Simulation summary

- (101) surface of α-cristobalite SiO2 at a coverage of 4.9 OCH3 nm⁻², reaction RuO4 → RuO4* (with its Ru=O added across a bond of the surface's Si, which opens), 1.63 nm² cell, gas at 10 Pa: transition-state theory on rev-vdW-DF2//r²SCAN+rVV10 (remark: this method missed its lab check on sticking probabilities; the product can fall back, so it assumes a further step that takes 1 s; the product is barely a minimum; with estimated vibrations) log10 of the net rate per site in s⁻¹ at 150 °C, ignoring competing reactions -34.2, log10 of the net rate per site in s⁻¹ at 250 °C, ignoring competing reactions -30.3, log10 of the net rate per site in s⁻¹ at 350 °C, ignoring competing reactions -27.6, log10 of the net rate per site in s⁻¹ at 450 °C, ignoring competing reactions -25.6
- aminated monoclinic HfO2(001) surface with 3.8 NH2 and 3.8 OH groups per nm² (all in bridging sites), HfCl4 adsorbed on a full inhibitor layer of butanethiol (bound by BuSH + NH2* → C4H9S* + NH3; 3.8 per nm²), less one molecule per cell,, 1.06 nm² cell: transition-state theory on HSE06-D3(BJ)//r²SCAN+rVV10 (remark: not checked against measurements; the slab has a lower form; with estimated vibrations) kB T² d ln k_des/dT for molecular desorption at 250 °C 2.44 eV, base-10 logarithm of the rate constant for desorption of the intact molecule in s⁻¹ at 150 °C -11.2, base-10 logarithm of the rate constant for desorption of the intact molecule in s⁻¹ at 250 °C -5.6, base-10 logarithm of the rate constant for desorption of the intact molecule in s⁻¹ at 350 °C -1.9
- bare W(110) slab, reaction Ru(tmm)(CO)3 → C7H5O3Ru* + H* (by C-H scission; Ru(tmm)(CO)3 = tricarbonyl(trimethylenemethane)ruthenium) at a full inhibitor layer of butanethiol (bound by BuSH → C4H9S* + ½ H2; 6.1 per nm²), less one molecule per cell,, 1.48 nm² cell: r²SCAN+rVV10 (remark: not checked against measurements; the reference layer relaxed to a lower form) transition-state energy relative to the separated reactants 1.19 eV, reaction barrier from the adsorbed state 1.77 eV, shift of the transition-state energy by the inhibitor, inhibited less uninhibited surface, each at its best site 6.96 eV, energy of the adsorbed products relative to the separated reactants 0.06 eV
- pristine (100) surface of TiN, reaction Mn(iPr-amd)2 → Mn(iPr-amd)* + iPr-amd* (Mn(iPr-amd)2 = bis(N,N'-diisopropylacetamidinato)manganese) at a full inhibitor layer of aniline (bound by aniline → C6H6N* + ½ H2; 4.5 per nm²), less one molecule per cell,, 1.78 nm² cell: rev-vdW-DF2//r²SCAN+rVV10 (remark: not checked against measurements; a surface atom is drawn up, over an unknown barrier; the top may be a constrained point on the way into the layer) transition-state energy relative to the separated reactants 4.20 eV, shift of the transition-state energy by the inhibitor, inhibited less uninhibited surface, each at its best site 5.39 eV
- bare Cu(111) slab, (cyclopentadienyl)tris(dimethylamido)hafnium adsorbed on a full inhibitor layer of butanoic acid (bound by nPrCOOH → C4H7O2* + ½ H2; 6.1 per nm²), less one molecule per cell,, 1.48 nm² cell: r²SCAN+rVV10 (remark: not checked against measurements) molecular ΔE_ads (negative for binding) -0.61 eV
- a-Ta2O5/O-Ru(EtCp)* with 4.7 OH nm⁻², formed via O-H* + Ru(EtCp)(NC4H4) → O-Ru(EtCp)* + pyrrole, reaction Ru(EtCp)* + H2 → RuH* + EtCpH, 1.27 nm² cell, gas at 10 Pa: transition-state theory on optB88-vdW//r²SCAN+rVV10 (remark: not checked against measurements; a lower path may exist; one patch of a glass that a learned potential made; the slab has a lower form) Arrhenius parameter Ea for the rate constant from the adsorbed state at 250 °C 1.22 eV, base-10 logarithm of the unimolecular rate constant from the adsorbed state in s⁻¹ at 250 °C 0.8, decadic logarithm of the reverse reaction rate constant, k in s⁻¹, at 250 °C 4.2, log10(forward TOF / s⁻¹) at 250 °C, without the back reaction -7.4
- bare Ru(0001) slab, reaction Ru(acac)2(CO)2 → Ru(acac)2(CO)* + CO* (Ru(acac)2(CO)2 = bis(acetylacetonato)dicarbonylruthenium) at a full inhibitor layer of bis(dimethylamino)dimethylsilane (bound by SiMe2(NMe2)2 → SiC6H17N2* + ½ H2; 1.9 per nm²), less one molecule per cell,, 1.57 nm² cell, gas at 10 Pa: transition-state theory on optB88-vdW//r²SCAN+rVV10 (remark: not checked against measurements; the product can fall back, so it assumes a further step that takes 1 s; with estimated vibrations) log10 of the net rate per site in s⁻¹ at 150 °C, ignoring competing reactions 4.1, log10 of the net rate per site in s⁻¹ at 250 °C, ignoring competing reactions 3.8, log10 of the net rate per site in s⁻¹ at 350 °C, ignoring competing reactions 3.5
- bare Pt(111) slab, reaction Ru(acac)2(CO)2 → C12H13O6Ru* + H* (by C-H scission; Ru(acac)2(CO)2 = bis(acetylacetonato)dicarbonylruthenium), 1.67 nm² cell, gas at 10 Pa: transition-state theory on optB88-vdW//r²SCAN+rVV10 (remark: r2SCAN+rVV10 missed its lab check on sticking probabilities) decadic logarithm of the reverse reaction rate constant, k in s⁻¹, at 250 °C 3.4